Calculated properties

DFT (r2SCAN) run on In-Ga-Zn oxide (amorphous, 10:1:1 metal atomic ratio), O atom (bonded to 2 In and 1 Ga at 1.80 to 2.22 Å), defect-free, quenched sample 4 (remark: such values missed their lab check; a learned potential made the glass; the sign means little, as η is near 1) finished: ¹⁷O QCC (C_Q) = 3.38 MHz, EFG tensor asymmetry = 0.96